Compound	Symmetry	System	observed	Theory	Remark	Result
SnZn2La5	I4/mcm, No. 140	Cu_Zn, 1 in 8	-	DFT (PBEsol)	-	ΔE_sub 0.31 eV
LN-type SnZnO3	-	-	band gap = 3.4 eV	HSE06+SOC	-	calculated largest energy gap near the Fermi level 3.127 eV; calculated energy separation between the highest filled and lowest empty states 3.127 eV
MgLaSn	P31m	-	-	r2SCAN meta-GGA	-	average DOS within approximately ±0.4 eV of the Fermi level 0.731 states/eV per atom
Pd3PtSr2	R-3m, No. 166	neutral H_i, 24-atom cell, from the pure elements	-	PET-OMAD-S (machine-learned potential)	-	formation energy -0.25 eV
Sc4C2SbTe	P-6m2, No. 187	(11-20) surface, 3.4 Å film	-	r2SCAN+SOC	doubtful	average DOS within approximately ±0.2 eV of the Fermi level 0.082 states/eV per atom
Ca2Pt3Zn	R-3m	-	-	DFT-LDA	-	average DOS within approximately ±0.4 eV of the Fermi level 0.355 states/eV per atom
ordered CdS0.75Se0.25	Pm, No. 6	neutral V_Cd (site 4 of 4), 32-atom cell	-	DFT-LDA	-	calculated largest energy gap near the Fermi level 0.893 eV; calculated energy separation between the highest filled and lowest empty states 0.000 eV
Sn4AuCo2	R-3m, No. 166	-	-	r2SCAN meta-GGA	-	average DOS within approximately ±0.4 eV of the Fermi level 0.547 states/eV per atom
InSeO3F	P2_1/m, No. 11	(010) surface, 10.2 Å film	-	TM	doubtful: it includes the strain energy of another functional's geometry	surface formation energy 0.43 J/m²
Ag4Au	I4/mmm, No. 139	(110) surface, 8.1 Å film	-	DFT-LDA	doubtful: it includes the strain energy of another functional's geometry	surface formation energy 1.53 J/m²
In4Ag2Au3	P3m1, No. 156	neutral In_Ag (10-fold site), 36-atom cell	-	DFT-LDA	-	average DOS within approximately ±0.4 eV of the Fermi level 0.347 states/eV per atom
Ag2Cr2SbS6	C2/m, No. 12	(010) surface, 10.7 Å film	-	DFT (PBEsol)	-	conduction band minimum below the vacuum level 4.66 eV